Calculated properties

zinc blende Si0.5Ge0.5, tungsten in an interstitial position, an ordered alloy, charge 0, atom: Ge with 4 Si at 2.38 to 2.45 Å and 1 W at 2.82 Å, 2.8 Å from the defect; PBEsol ΔSCF on r2SCAN geometries (remark: such values missed their lab check; one k-point can split like atoms by about 0.3 eV); ΔEB(Ge 2p) relative to the perfect crystal -0.03 eV